A surface Si atom (bonded to 3 Si, and to N of the adsorbate; 0.2 Å below the adsorbate-free surface's top heavy atom) beside reacted SiH2(NEt2)2 (split into C4H12NSi (on Si) and C4H10N (on Si)) on pristine p(2×2)-reconstructed Si(100) with buckled dimers (adsorbed at a surface density of 0.42 × 10¹⁴ per cm²) was studied in HSE06 ΔSCF on r2SCAN+rVV10 geometries (remark: its lab check passed, but had no case like this; other products may be lower), where its BE(Si 2p3/2) relative to E_vac of the surface prior to adsorption (single-line experimental calibration) equals 104.61 eV and its Si 2p3/2 relative binding energy (substrate line set to zero) equals 0.31 eV.